Crystal & Symmetry & Functional & Result & expt. \\
\hline
YSiB & Pmmm & DFT (r2SCAN) & mass density 4.64 g/cm^3; cohesive energy 5.66 eV per atom; D(EF) 0.204 per eV per atom & - \\
Zr4PtCu & I422 & DFT (r2SCAN) & mass density 8.79 g/cm^3; energy above the convex hull of competing phases -2 meV per atom; cohesive energy 5.87 eV per atom; D(EF) 0.91 per eV per atom & - \\
CaN4 & P4/mbm & DFT (r2SCAN) & mass density 2.47 g/cm^3; energy above the convex hull of competing phases 57 meV per atom; cohesive energy 4.59 eV per atom; D(EF) 0.42 per eV per atom & - \\
Pb₂AcF₇ & R3m & r²SCAN+rVV10 & mass density 8.08 g/cm^3; energy above the convex hull of competing phases 34 meV per atom; cohesive energy 5.00 eV per atom & - \\
Rb2PtH3Br3 & P31m & r²SCAN+rVV10 & mass density 4.72 g/cm^3; cohesive energy 3.08 eV per atom & - \\
Tc2SeS3 & P-1 & DFT (r2SCAN) & mass density 5.17 g/cm^3; energy above the convex hull of competing phases 21 meV per atom; cohesive energy 4.67 eV per atom & - \\
Cs₂GeI₄ & Fmm2 & r²SCAN+rVV10 & mass density 4.35 g/cm^3; cohesive energy 2.80 eV per atom & - \\
Ra₂LuAsO₆ & Fm3̄m & DFT (r2SCAN) & mass density 9.46 g/cm^3; cohesive energy 5.44 eV per atom & - \\
NiFe₂TiO₆ & R3 & r²SCAN+U & mass density 5.14 g/cm^3; energy above the convex hull of competing phases 35 meV per atom & - \\
PaH₂ & R3̄m & DFT (r2SCAN) & mass density 10.38 g/cm^3; cohesive energy 3.98 eV per atom; D(EF) 0.476 per eV per atom & - \\
ScNbGaC & P3̄m1 & DFT (r2SCAN) & mass density 5.82 g/cm^3; energy above the convex hull of competing phases 104 meV per atom; cohesive energy 5.84 eV per atom; D(EF) 0.35 per eV per atom & - \\
rubidium hydroxide (RbOH) & Cmc2₁ & DFT (r2SCAN) & mass density 3.58 g/cm^3; energy above the convex hull of competing phases -195 meV per atom & RbOH (orthorhombic): density = 3.2 g/cm³ (298 K) \\
Ag₂TeI₆ & P3̄1m & r²SCAN+D4 & mass density 5.55 g/cm^3; energy above the convex hull of competing phases 3 meV per atom & - \\
Zn₄Al₄Mo₃O₁₆ & P6₃mc & DFT (r2SCAN) & mass density 5.47 g/cm^3; energy above the convex hull of competing phases 58 meV per atom; cohesive energy 5.46 eV per atom & - \\
LuB₂C₂ & P4/mbm & r²SCAN+rVV10 & mass density 7.63 g/cm^3; energy above the convex hull of competing phases 27 meV per atom; cohesive energy 7.03 eV per atom; D(EF) 0.15 per eV per atom & - \\
titanium oxyfluoride (TiOF₂) & Cc & r²SCAN+rVV10 & mass density 3.34 g/cm^3; energy above the convex hull of competing phases 64 meV per atom & TiOF2 (cubic, Pm-3m): density = 3.09 g/cm³ (X-ray diffraction) \\
KNa₂NbO₄ & I4̄2m & DFT (r2SCAN) & mass density 3.15 g/cm^3; energy above the convex hull of competing phases 24 meV per atom; cohesive energy 5.00 eV per atom & - \\
K₃SnS₃ & C2/m & r²SCAN+rVV10 & mass density 2.61 g/cm^3; energy above the convex hull of competing phases 17 meV per atom; cohesive energy 3.41 eV per atom & - \\
ThRu & Pm3̄m & DFT (LDA) & mass density 13.15 g/cm^3; D(EF) 0.81 per eV per atom & - \\
dizirconium silicide (Zr₂Si) & I4/mcm & r²SCAN+rVV10 & mass density 6.05 g/cm^3; energy above the convex hull of competing phases -48 meV per atom; cohesive energy 6.44 eV per atom; D(EF) 0.43 per eV per atom & density = 6 g/cm³ (C16) \\
PdSb3As3P & Pm-3m & DFT (LDA) & mass density 7.24 g/cm^3; D(EF) 0.50 per eV per atom & - \\
IrCuAl₂ & Cmme & DFT (r2SCAN) & mass density 9.68 g/cm^3; energy above the convex hull of competing phases -42 meV per atom; cohesive energy 5.27 eV per atom; D(EF) 0.08 per eV per atom & - \\
magnesium scandium sulfide (MgSc₂S₄) & C2/m & r²SCAN+rVV10 & mass density 2.86 g/cm^3; cohesive energy 5.27 eV per atom & - \\
Zn₂B₂O₅ & P1̄ & DFT (r2SCAN) & mass density 4.45 g/cm^3; energy above the convex hull of competing phases 53 meV per atom; cohesive energy 5.44 eV per atom & - \\
Pt2ZrIn & Fm-3m & DFT (r2SCAN) & mass density 13.69 g/cm^3; energy above the convex hull of competing phases 57 meV per atom; cohesive energy 5.77 eV per atom; D(EF) 0.52 per eV per atom & - \\
KNa₂Zn₂Sb₄ & P4/nmm & DFT (r2SCAN) & mass density 4.74 g/cm^3; energy above the convex hull of competing phases 45 meV per atom; cohesive energy 2.16 eV per atom; D(EF) 0.26 per eV per atom & - \\
YScIr & Pnma & DFT (r2SCAN) & mass density 8.21 g/cm^3; energy above the convex hull of competing phases -34 meV per atom; cohesive energy 5.94 eV per atom; D(EF) 0.78 per eV per atom & - \\
NaCaTaSeS₃ & Pnma & r²SCAN+rVV10 & mass density 3.73 g/cm^3; cohesive energy 4.87 eV per atom & - \\
BiInF6 & R-3 & r²SCAN+rVV10 & mass density 5.82 g/cm^3; energy above the convex hull of competing phases 76 meV per atom; cohesive energy 3.99 eV per atom & - \\
RbPt₂B & P4/mmm & DFT (PBEsol) & mass density 8.79 g/cm^3; D(EF) 0.29 per eV per atom & - \\
InGa₃Se₄ & R3m & r²SCAN+rVV10 & mass density 5.16 g/cm^3; energy above the convex hull of competing phases 19 meV per atom; cohesive energy 3.47 eV per atom & - \\
Ba₂As₃P₄Br & P2₁/m & r²SCAN+rVV10 & mass density 4.30 g/cm^3; energy above the convex hull of competing phases 31 meV per atom; cohesive energy 3.81 eV per atom & - \\